Calculated properties

When the (0 1 3) face of TaNiGe (tantalum nickel germanide) (space group Pnma, no. 62) (no spin) is calculated with r2SCAN, the electron work function is 4.46 eV.

When the (10-10) face of La-Mg-Bi compound La3MgBi5 (space group P63/mcm, no. 193) is calculated with PBEsol, the electron work function is 3.84 eV.

We ran r2SCAN on the (12-34) face of Sc-Zn-Ga compound Sc3ZnGa2 (space group P-3m1, no. 164) and found that its electron work function is 3.59 eV.

When the (1 0 0) face of Ti4VSi3 (titanium vanadium silicide) (space group I4/mcm, no. 140) is calculated with r2SCAN, the electron work function is 4.04 eV.